{"compound": "surface reaction CHCHCO_ads → C2H2_ads + CO_ads over Rh(211)", "method": "r²SCAN+rVV10//rev-vdW-DF2", "remark": "not checked against measurements; the slab's lower magnetic state isn't used", "reaction energy (each species adsorbed separately) [eV]": -1.07}